{"compound": "low-density amorphous InGaZnO4 (4.75 g/cm³)", "system": "O atom (bonded to 2 In, 1 Ga and 1 Zn; 3.00 Å from the defect) at an O vacancy holding two H (charge 0; as two H on metals; the missing O was bonded to 2 In, 1 Ga and 1 Zn; nearest metals Zn at 2.0 Å, Ga at 2.4 Å, In at 2.5 Å, In at 2.5 Å and Ga at 3.3 Å)", "method": "HSE06 on r²SCAN geometries", "remark": "such values missed their lab check; a learned potential made the glass", "C_Q(¹⁷O) [MHz]": 3.46}